DFT results

| compound | symmetry | system | functional | remark | result |
|---|---|---|---|---|---|
| Hf3As2 | Pnma | (013) surface | r2SCAN meta-GGA | - | WF 3.74 eV |
| Ca-Ni compound Ca4Ni13 | R-3m, no. 166 | - | r2SCAN meta-GGA | - | compression modulus 87 GPa |
| Li8MgNi | P4/nmm | - | r2SCAN meta-GGA | - | compression modulus 18 GPa |
| ZnAlPS | Pna21 | - | HSE06 hybrid DFT | - | calculated minimum direct band gap 3.57 eV |
| CsSrHf6N9 | P312 | - | r2SCAN meta-GGA | - | formation energy from the elements -1.66 eV per atom |
| Nb5V7O30 (niobium vanadium oxide) | Pm, no. 6 | (100) face | band alignment in G0W0 (on r2SCAN's bands) | a learned potential puts a cut that couldn't be used 0.18 J/m² lower | IP (G0W0) 9.84 eV; E_vac − E_CBM (G0W0, most stable face) 6.73 eV |
| Li2PbO2 | C2/c | - | r2SCAN meta-GGA | - | crystal density 7.01 g cm⁻³; E_hull (compound itself excluded from the hull) 52 meV/atom; cohesive energy per atom 3.95 eV per atom |
| Sc2TiN3 (scandium titanium nitride) | C2/m, no. 12 | - | r2SCAN meta-GGA | - | shear modulus G 185 GPa; E-modulus 441 GPa |
| Ti12GeW2O32 | C2 | - | r2SCAN+rVV10 | - | crystal density 5.17 g cm⁻³; E_hull (compound itself excluded from the hull) 33 meV/atom; cohesive energy per atom 6.71 eV per atom |
| Li8Ti12B32F | R-3m, no. 166 | - | r2SCAN meta-GGA | - | average surface energy γ_avg of the Wulff particle 0.71 J m⁻²; surface area fraction of the dominant form on the equilibrium crystal shape 80 %; flatness of the equilibrium crystal habit 10.66; elongation of the equilibrium morphology 1; equilibrium morphology sphericity 0.43 |
| Th5N4H8 | R-3m | - | r2SCAN meta-GGA | - | magnetic moment per atom 0.00 μB per atom |
| Cr3VO6 (chromium vanadium oxide) | R-3, no. 148 | - | r2SCAN+U | - | overpotential for the oxygen evolution reaction (OER) 0.66 V; Gibbs free energy change for converting adsorbed OH to adsorbed O 0.97 eV; OH adsorption free energy 0.41 eV |
| defect chalcopyrite cadmium aluminum sulfide | - | - | r2SCAN+rVV10 | - | formation energy from the elements -1.15 eV per atom |
| Ti4Ni2C3 (titanium nickel carbide) | P-3m1, no. 164 | - | r2SCAN meta-GGA | - | formation energy from the elements -0.64 eV per atom |
| LiBe2AlTe4 (lithium beryllium aluminum telluride) | I-42m, no. 121 | Na_Be defect | the study of a defect (r2SCAN, against HSE06's band edges, with one trapped carrier's self-interaction removed) | - | defect formation enthalpy at mid-gap E_F under the growth conditions most favourable to the defect 0.20 eV |
| Y-Pd compound YPd | Cmcm, no. 63 | - | r2SCAN meta-GGA | - | magnetic moment per atom 0.00 μB per atom |
| NbGa3 | I4/mmm | (101) surface | r2SCAN meta-GGA | - | WF 4.44 eV |
| WO2 | Pbcn | - | r2SCAN meta-GGA | - | magnetic moment per atom 0.00 μB per atom |
| Li2MgCl4 (lithium magnesium chloride) | Fd-3m, no. 227 | - | r2SCAN meta-GGA | - | crystal density 2.08 g cm⁻³; E_hull (compound itself excluded from the hull) 38 meV/atom; cohesive energy per atom 3.51 eV per atom |
| W2RuN (tungsten ruthenium nitride) | P-6m2, no. 187 | (20-21) face | r2SCAN meta-GGA | - | surface energy 3.33 J m⁻² |
| Li6AcSb3 (lithium actinium antimonide) | R-3m, no. 166 | - | r2SCAN meta-GGA | - | magnetic moment per atom 0.00 μB per atom |
| Nb3VO6(SO4)4 | P2, no. 3 | - | r2SCAN+rVV10 | - | formation energy from the elements -2.03 eV per atom |
| Zn3TeS2 | Cc | - | r2SCAN+rVV10 | - | average volume per atom 22.0 A^3/atom |
| AgAu2Al3O6 (silver gold aluminum oxide) | Cmcm, no. 63 | - | HSE06 hybrid DFT | - | calculated minimum direct band gap 2.23 eV; calculated E_g (with SOC) 2.13 eV |
| Ba3NTe | Cmcm, no. 63 | - | r2SCAN meta-GGA | - | compression modulus 22 GPa |
| Hf6Cd4Tl2N3 (hafnium cadmium thallium nitride) | P3m1, no. 156 | - | r2SCAN meta-GGA | - | crystal density 12.05 g cm⁻³; E_hull (compound itself excluded from the hull) 34 meV/atom; cohesive energy per atom 4.86 eV per atom; total density of states (TDOS) at E_F 0.35 per eV per atom |
| Nd3SbTe3 | P2_13, no. 198 | - | r2SCAN+rVV10 | - | crystal density 7.27 g cm⁻³; E_hull (compound itself excluded from the hull) 20 meV/atom |
| KTi6Ru6Al2Bi2 | Amm2, no. 38 | - | r2SCAN meta-GGA | - | crystal density 7.11 g cm⁻³; E_hull (compound itself excluded from the hull) 70 meV/atom; cohesive energy per atom 5.28 eV per atom; total density of states (TDOS) at E_F 0.48 per eV per atom |
| ZnZr8N4 (zinc zirconium nitride) | I4/m, no. 87 | (210) face | r2SCAN meta-GGA | - | surface energy 1.88 J m⁻² |
| lead aluminate (PbAl2O4) | Pna2_1, no. 33 | - | r2SCAN meta-GGA | - | compression modulus 42 GPa |
| Ca7Pt3 | P63mc | - | r2SCAN meta-GGA | - | crystal density 5.03 g cm⁻³; E_hull (compound itself excluded from the hull) 37 meV/atom; cohesive energy per atom 3.90 eV per atom; total density of states (TDOS) at E_F 0.50 per eV per atom |
| Ru-Pt compound RuPt4 | R-3m, no. 166 | - | r2SCAN meta-GGA | - | E_hull (compound itself excluded from the hull) 15 meV/atom; total density of states (TDOS) at E_F 1.38 per eV per atom |